Computed values

Within r²SCAN, BaRh2P4 (I4/mmm) (remark: metallic, and in good metals electrons carry most of the heat) is found to have a bulk over shear modulus of 2.08, a longitudinal sound speed of 5.79 km/s, a transverse sound speed of 3.14 km/s, a mean sound speed of 3.50 km/s, a Debye temperature of 391 K and a minimum lattice thermal conductivity of 0.94 W/(m K).

Within r²SCAN, GGG garnet is found to have a quadrupole coupling size (O) of 3.85 MHz and a highest NQR line (O) of 1.09 MHz.

Within r²SCAN, AgAu₅Mg₆ (Cmmm) is found to have a nearest neighbours (Mg–Au) of 2.79 Å and a nearest neighbours (Mg–Ag) of 2.86 Å.

BaCdGeSe₄ (Ama2) was studied in r2SCAN+rVV10, where its nearest neighbours (Ge–Se) equals 2.33 Å, its nearest neighbours (Cd–Se) equals 2.58 Å and its nearest neighbours (Ba–Se) equals 3.31 Å.

Within r²SCAN, CoGa₃Ge₂Y₃ (P6̄2m) is found to have a field gradient Vzz (Y) of -2.12 ×10²¹ V/m², a field gradient's asymmetry (Y) of 0.23, a field gradient Vzz (Co) of 5.87 ×10²¹ V/m², a field gradient's asymmetry (Co) of 0.00, a quadrupole coupling size (Co) of 59.7 MHz and a highest NQR line (Co) of 12.8 MHz.

C₁₀H₁₄Cl₂N₁₀O (P2/c) was studied in HSE, where its theoretical band gap equals 4.45 eV.

Within r²SCAN, Ba₈Cu₁₂La₄O₂₇ (C2/m) is found to have a volume of 14.2 Å³ per atom.

Zn2Pt2O7 (Fd-3m) was studied in r²SCAN, where its absorption of a small sphere in water (400 to 700 nm) equals 5.4 μm²/μm³ and its absorption of a small sphere in water (700 to 1350 nm) equals 16 μm²/μm³.

Within r2SCAN shifted to the HSE06 gap, Ac₂ClH₂P (P3̄m1) is found to have a refractive index at long wavelengths of 2.55, an electronic permittivity of 6.50, a refractive index at 589 nm of 2.79, a birefringence at long wavelengths of 0.090, a birefringence at 589 nm of 0.115 and an onset of direct absorption at 1 per μm of 2.62 eV.

Within r2SCAN+rVV10, Suzuki-type Br₈MgNa₆ is found to have a mean Bader basin volume (Na) of 9.4 Å³, a mean Bader basin volume (Mg) of 6.1 Å³ and a mean Bader basin volume (Br) of 41.6 Å³.

CoHfNiSn (F4̄3m) was studied in r²SCAN, where its log moment slope with log volume equals 1.14 and its hydrostatic bulk modulus equals 159 GPa.

Ga₂RhTi₅ (I4/mmm) was studied in r²SCAN, where its mean Bader charge (Ti) equals 0.92 e, its mean Bader charge (Rh) equals -2.27 e and its mean Bader charge (Ga) equals -1.15 e.

Sr2Pd4Zn3Ge (P-4m2) was studied in r²SCAN, where its absorption of a small sphere in water (400 to 700 nm) equals 29 μm²/μm³ and its absorption of a small sphere in water (700 to 1350 nm) equals 4.8 μm²/μm³.

C18H24MgN2O10 (P-1) was studied in r2SCAN+rVV10, where its energy above hull equals 116 meV/atom, its cohesive energy equals 4.85 eV/atom and its density equals 1.49 g/cm³.

Within r²SCAN, Ga₃Hf₃Pd₂Pt (P6̄) is found to have an electrons per atom (filled shells, Hf 5d) of 2.9, a band centre from the Fermi level (filled shells, Hf 5d) of -2.78 eV, an electrons per atom (filled shells, Pd 4d) of 9.1, a band centre from the Fermi level (filled shells, Pd 4d) of -4.12 eV, an electrons per atom (filled shells, Pt 5d) of 8.8 and a band centre from the Fermi level (filled shells, Pt 5d) of -4.41 eV.

Within r²SCAN, IrPt₂Sc₅ (Pbam) is found to have a mean Bader charge (Sc) of 1.53 e, a mean Bader charge (Ir) of -2.86 e and a mean Bader charge (Pt) of -2.39 e.

HfTi2Al3 (Cmmm) was studied in r²SCAN, where its theoretical band gap equals 0.00 eV.

CoRhScZr (F4̄3m) was studied in r²SCAN, where its elastic constant (C11) equals 236 GPa, its elastic constant (C12) equals 93.5 GPa and its elastic constant (C44) equals 63.7 GPa.

GeMoO₆Zr (P4₂nm) was studied in r2SCAN+U, where its electron mass (in the ab plane) equals 5.0 m_e and its electron mass (along c) equals 18 m_e.

Within r²SCAN, AgBa₄CuO₆ (Cmcm) is found to have a distance to the next valence band of 0.13 eV.

Within r²SCAN, MgTi₂V (P4/mmm) is found to have a magnetisation of 0.19 T and a spin polarisation at Fermi level of -43 %.

NiPtRhTa (I4̄m2) was studied in r²SCAN, where its elastic constant (C11) equals 359 GPa, its elastic constant (C12) equals 223 GPa, its elastic constant (C13) equals 218 GPa, its elastic constant (C33) equals 398 GPa, its elastic constant (C44) equals 137 GPa and its elastic constant (C66) equals 181 GPa.

Within r²SCAN, FeIn₂Ti₆ (Amm2) is found to have a volume of 17.7 Å³ per atom.

CmOAt (P4/nmm) was studied in HSE, where its theoretical band gap equals 3.49 eV.